Computed values

Task: estimate the r2SCAN with HSE06 band edges result for Cd on CdTe(110) (remark: this method failed a lab check: a barrier's change between two contacts on one III–V crystal; this method failed a lab check: a barrier's change between two nitrides or other such compounds on Si or Ge).
Answer: electron barrier height 0.179 eV and hole barrier height 1.06 eV
In experiments on Cd on CdTe, the Schottky barrier for holes is 1.18 eV.

Q: What does r2SCAN+rVV10 give for Na (111) [Im$\bar{3}$m] deposited on Na$_{2}$Te (111) [Fm$\bar{3}$m] (remark: this method failed a lab check: work of separation)?
A: The ideal work of separation is 0.284 J/m2.

Task: estimate the r2SCAN+rVV10 with HSE06 band edges result for the Th$_{3}$N$_{4}$ (0001) [R$\bar{3}$m]/AlInP$_{2}$ (100) [P$\bar{4}$m2] [zincblende (110)] interface.
Answer: E$_{v}$(Th$_{3}$N$_{4}$) - E$_{v}$(AlInP$_{2}$) -0.442 eV and E$_{c}$(Th$_{3}$N$_{4}$) - E$_{c}$(AlInP$_{2}$) -0.394 eV

Q: What does r2SCAN+rVV10 give for CuI (10$\bar{1}$0) [P6$_{3}$mc] deposited on SnO$_{2}$ (110) [P4$_{2}$/mnm]?
A: The ideal work of separation is 0.798 J/m2, the minimum interfacial distance is 1.95 Å and the dipole potential step across the interface is -0.910 eV.

Q: What does r2SCAN+rVV10 with HSE06 band edges give for the CaCd$_{2}$Sb$_{2}$ (0001) [P$\bar{3}$m1]/MoTe$_{2}$ (0001) [P6$_{3}$/mmc] interface?
A: The E$_{v}$(CaCd$_{2}$Sb$_{2}$) - E$_{v}$(MoTe$_{2}$) is 1.20 eV and the E$_{c}$(CaCd$_{2}$Sb$_{2}$) - E$_{c}$(MoTe$_{2}$) is 0.574 eV.

Task: estimate the r2SCAN meta-GGA result for a (112) slab of ZrCuGeAs (P4/nmm).
Answer: E$_{vac}$ − E$_{F}$ 4.40 eV

Task: estimate the r2SCAN+rVV10 result for Cs$_{2}$TeBr$_{6}$ (111) [Fm$\bar{3}$m] deposited on GaAs (111)B [F$\bar{4}$3m].
Answer: ideal work of separation 0.269 J/m2, minimum interfacial distance 2.36 Å and dipole potential step across the interface 0.441 eV

Task: estimate the r2SCAN+rVV10 result for I4/mmm In(101) on Pm-3m SrMg(110), fit 3.
Answer: ideal work of separation 1.41 J/m2, minimum interfacial distance 3.02 Å and contact potential difference V$_{CPD}$ 0.968 eV

Task: estimate the r2SCAN+rVV10 result for P42/mnm MoO2(101) on P-3m1 CaMg2As2(0001) (remark: this method failed a lab check: work of separation).
Answer: ideal work of separation 1.38 J/m2

Q: What does r2SCAN+rVV10 give for NbAs (101) [I4$_{1}$md] deposited on YF$_{3}$ (010) [Pnma] (remark: this method failed a lab check: work of separation)?
A: The ideal work of separation is 0.626 J/m2.

Task: estimate the r2SCAN+rVV10 with HSE06 band edges result for the Nb (110) [Im$\bar{3}$m]/OsP$_{2}$ (101) [Pnnm] interface, fit 2 (remark: this method failed a lab check: a barrier's change between two metals on one substrate).
Answer: electron barrier height 0.605 eV and hole barrier height 0.771 eV

Q: What does r2SCAN+rVV10 give for P213 PtAl(110) on F-43m InAs(110)?
A: The minimum interfacial distance is 2.49 Å and the dipole potential step across the interface is 0.413 eV.

Task: estimate the r2SCAN+rVV10 result for CoB (110) [Pnma] deposited on YScO$_{3}$ (001) [Pnma].
Answer: minimum interfacial distance 1.42 Å and dipole potential step across the interface 1.90 eV

Task: estimate the r2SCAN+rVV10 with HSE06 band edges result for a Rh (001)/ZrO$_{2}$ (001) (baddeleyite type) stack.
Answer: electron barrier height 1.76 eV

Q: What does r2SCAN+rVV10 give for MgTiO$_{3}$ (01$\bar{1}$2) [R$\bar{3}$] deposited on CaMnO$_{3}$ (010) [Pnma]?
A: The ideal work of separation is 2.87 J/m2, the minimum interfacial distance is 1.85 Å and the dipole potential step across the interface is -1.49 eV.

Task: estimate the r2SCAN+rVV10 with HSE06 band edges result for the AlAs (100) [F$\bar{4}$3m]/Cu$_{2}$CdSnS$_{4}$ (001) [I$\bar{4}$2m] interface.
Answer: E$_{v}$(AlAs) - E$_{v}$(Cu$_{2}$CdSnS$_{4}$) 0.997 eV and E$_{c}$(AlAs) - E$_{c}$(Cu$_{2}$CdSnS$_{4}$) 1.91 eV

Task: estimate the r2SCAN+rVV10 result for R-3m Pt3Te4(0001) on Amm2 La4O4Se3(100).
Answer: minimum interfacial distance 3.17 Å and dipole potential step across the interface 0.670 eV

Task: estimate the r2SCAN+rVV10 with HSE06 band edges result for the Bi$_{2}$Al$_{4}$O$_{9}$ (100) [Pbam]/LiAlGe (110) [F$\bar{4}$3m] interface.
Answer: E$_{v}$(Bi$_{2}$Al$_{4}$O$_{9}$) - E$_{v}$(LiAlGe) -2.70 eV and E$_{c}$(Bi$_{2}$Al$_{4}$O$_{9}$) - E$_{c}$(LiAlGe) 0.839 eV

Q: What does r2SCAN+rVV10 with HSE06 band edges give for Imma SiB3(110) on Ibam SiS2(010)?
A: The E$_{v}$(SiB$_{3}$) - E$_{v}$(SiS$_{2}$) is 1.59 eV and the E$_{c}$(SiB$_{3}$) - E$_{c}$(SiS$_{2}$) is -0.0935 eV.

Q: What does r2SCAN+rVV10 give for P4/mmm TiAlN2(001) [rock salt (100)] on C2/c Y2GeO5(10-1)?
A: The minimum interfacial distance is 1.80 Å and the dipole potential step across the interface is -0.115 eV.

Q: What does r2SCAN+rVV10 with HSE06 band edges give for the CoSi$_{2}$ (111)–1L-α-In$_{2}$Se$_{3}$ (octahedral In down) interface (remark: the sheet didn't stay whole; this method failed a lab check: a barrier's change between two contacts, against spectra)?
A: The electron barrier height is -0.385 eV and the hole barrier height is 1.92 eV.

Task: estimate the r2SCAN+rVV10 result for Im-3m W(110) on Pmmn Cu3Sn(001).
Answer: ideal work of separation 3.37 J/m2, minimum interfacial distance 2.60 Å and contact potential difference V$_{CPD}$ 0.317 eV

Q: What does r2SCAN+rVV10 with HSE06 band edges give for the AlTi$_{4}$N$_{3}$ (0001) [P6$_{3}$/mmc]/ZrO$_{2}$ (210) [Pca2$_{1}$] interface (remark: this method failed a lab check: a barrier's change between two metals on one substrate)?
A: The electron barrier height is 1.05 eV and the hole barrier height is 4.45 eV.

Task: estimate the r2SCAN+rVV10 result for the TiTe$_{2}$–1L-WSSe (S side down) interface.
Answer: rigid work of separation 0.273 J/m2, interfacial separation d$_{int}$ 3.54 Å, work function Φ of the contact 5.03 eV and vacuum-level shift ΔE$_{vac}$ upon sheet adsorption -0.739 eV